Al5As5InSb in P3m1, at 4 GPa / PBE0 / calculated smallest direct gap 1.997 eV / median energy of the optical transitions 5.659 eV
ordered Sc0.6In0.2Al0.2N in R3m, at 6 GPa / DFT (r2SCAN) / volume 10.8 Å³ per atom
B2Mo2Ta in P4/mbm / DFT (r2SCAN) / density of states within about 0.2 eV of the Fermi level 0.448 states/eV per atom
CdTe in P4_2/mnm, +3.38% [001]/[110] shear strain / DD-RSH-CAM / calculated band gap 1.66 eV [experiment: unstrained CdTe (phase not stated): band gap = 1.5 eV (rounded value)]
S2Ti in R-3m / r²SCAN+rVV10 / lattice constant a 3.410 Å / lattice constant c 18.91 Å / density 2.930 g/cm³ / mean distance to the nearest neighbour 2.419 Å [experiment: S2Ti (P-3m1): density = 3.22 g/cm³ (approximate)]
Ga2La3Rh2Zn in Ima2 / PET-OMat-S (machine-learned potential) / shear modulus (Hill average) 12.33 GPa / Young's modulus (Hill average) 34.48 GPa / highest zone-centre vibration of the computed cell 167.1 cm⁻¹ / energy relative to the Amm2 order -3.012 meV/atom / Poisson's ratio (Hill average) 0.399 / longitudinal speed of sound in a polycrystal 3.168 km/s
ordered PbSe0.75Te0.25 in R3m / GW (G₀W₀@r²SCAN) / calculated smallest direct gap 1.797 eV
Sb4Sc5Se in I4/m / r²SCAN+SOC / density of states within about 0.2 eV of the Fermi level 0.265 states/eV per atom
rocksalt HgO in Fm-3m, at 12 GPa / DFT-PBEsol / density of states within about 0.2 eV of the Fermi level 0.359 states/eV per atom / mean Fermi velocity 3.427 10⁵ m/s
CoPdSi in P4/nmm / DFT-PBEsol / energy of formation -0.61 eV per atom
BaGeHg in P6_3/mmc / DFT (r2SCAN) / energy of formation -0.62 eV per atom
Y2Cu2Se in P-6m2 / DFT (LDA) (remark: doubtful: it includes the strain energy of another functional's geometry) / energy of formation -0.84 eV per atom
S in P2_1/c / r²SCAN+D3(BJ) / shortest distance from S to its first shell of neighbours 1.974 Å / longest distance from S to its first shell of neighbours 2.199 Å
SnPt2S3Se3 in P3m1 / DFT (LDA) / mean electron mass 0.45 electron masses
Hf3ZrAs4O2 in Amm2 / DFT (r2SCAN) / volume 27.6 Å³ per atom
HfPTi in P-62m, -0.5% axial strain in the [11-20] direction / DFT (r2SCAN) / density of states within about 0.2 eV of the Fermi level 0.828 states/eV per atom / energy relative to the unstrained cell 0.285 meV/atom / uniaxial stress, positive in tension -1.206 GPa
USi2 in P6/mmm / DFT (r2SCAN) (remark: doubtful: the cell's symmetry or starting geometry may have kept it from a lower structure) / density of states within about 0.2 eV of the Fermi level 0.870 states/eV per atom / mean Fermi velocity 3.626 10⁵ m/s
FePd6Ru in P4/mmm / PBEsol+DMFT / largest lasting moment of a d shell in the paramagnet 2.980 μB / largest instantaneous moment of a d shell 3.087 μB
bcc In / WC+SOC / density of states within about 0.2 eV of the Fermi level 0.458 states/eV per atom / mean Fermi velocity 14.60 10⁵ m/s
C6H6N2O2Te in P-1, at 1 GPa / r²SCAN+D3(BJ) / hole mass (harmonic mean over directions) 1.872 m_e
Hf3S5Te in P3m1, +3% [11-20]/[0001] shear strain / r²SCAN+D3(BJ) / density of states within about 0.2 eV of the Fermi level 0.188 states/eV per atom / energy relative to the unstrained cell 0.657 meV/atom / shear stress 0.295 GPa
Li2ZnSiTe4 in I-4 / PET-OMat-S+D3(BJ) (machine-learned potential) / elastic constant C44 20.83 GPa / Poisson's ratio (Hill average) 0.329 / longitudinal speed of sound in a polycrystal 3.317 km/s / transverse speed of sound in a polycrystal 1.673 km/s / elastic Debye temperature 183.7 K
ordered MnSn0.5Ge0.5 in I4mm, +3% biaxial strain in (001), no Poisson relaxation / DFT (r2SCAN) / calculated band gap 0.00 eV
K6AsBi in P-6m2 / SCAN+rVV10 / volume 40.3 Å³ per atom
rocksalt AsIn, at 1 GPa / DFT-PBEsol / bulk modulus 77 GPa [experiment: AsIn (rock-salt, Fm-3m): bulk modulus = 40.6 GPa (high-pressure phase, extrapolated to zero pressure, EDXD)]
Al2Ga2N7Sc3 in R3m / WC (remark: doubtful: it includes the strain energy of another functional's geometry) / energy of formation -1.49 eV per atom
CoFePd2 in Imm2, constrained to the Mn2FeCo lattice / DFT (r2SCAN) / net moment 1.45 μB per atom
α-quartz GeO2 in P3121, -3% uniaxial strain along [0001] / DFT-PBEsol (remark: doubtful) / hole mass (harmonic mean over directions) 3.803 m_e
TeV in Cmcm, +2% biaxial strain in (001), no Poisson relaxation / PBEsol+DMFT / largest lasting moment of a d shell in the paramagnet 2.722 μB / largest instantaneous moment of a d shell 2.978 μB
CS2 in Cmce, +4.5% biaxial strain in the (010) plane, other dimensions held / HSE06+BSE / binding energy of the lowest direct exciton 3.263 eV / energy of the lowest bright exciton 3.455 eV
GaNiO3 in P6_3/mmc / MACE-MPA-0 (machine-learned potential) / bulk modulus 164 GPa
VZrPt2S8 in P3m1, at 1 GPa / r²SCAN+D3(BJ) / density of states within about 0.4 eV of the Fermi level 0.269 states/eV per atom / spin polarisation near the Fermi level 67.72 % / largest spin moment on one atom 1.402 μB